Within DFT-r2SCAN, Mg-for-Al substitution at the (112)[1-10] symmetric tilt grain boundary in the θ phase CuAl2 (solute on the most highly compressed Al site, 0.83 nm² of boundary per solute atom) (remark: not checked against measurements) is found to have a solute segregation energy, referenced to a substitutional site in bulk CuAl2 (negative values favour segregation) of 0.08 eV.